formula, case, functional, remark, result
gaseous TeO(OH)2, name: dihydroxooxotellurium, ωB97M-V//ωB97X-D3(BJ), -, "ΔE_relax (cation, neutral geometry → cation geometry) -0.43 eV"
dissociation of adsorbed Nb(CO)3 into adsorbed Nb(CO)2 and CO on the Si-terminated NbSi2(10-12) surface, -, r2SCAN+rVV10//rev-vdW-DF2, the same calculation in rev-vdW-DF2 missed its lab check, forward activation barrier from the adsorbed reactant 0.31 eV
gas-phase dissociation CHF=CF⁺ → CHF + CF⁺, "parent molecule: 1,2-difluorovinyl radical", ωB97M-V//ωB97X-D3(BJ), not checked against measurements; a ground state's spin is unsure, D(0 K) 3.82 eV
gas-phase reaction ZnCl(NHMe) → ZnCl + NHMe, -, a collision-limit estimate on PBE0-D3(BJ), not checked against measurements, log10 of an upper bound on the high-pressure rate constant in s⁻¹ at 200 °C -14.0; log10 of an upper bound on the high-pressure rate constant in s⁻¹ at 300 °C -8.5; log10 of an upper bound on the high-pressure rate constant in s⁻¹ at 400 °C -4.6